DFT results

r²SCAN predicts that intermetallic Mg$_{3}$Ga (I4/mmm) has a magnetic moment of 0.00 μB/atom.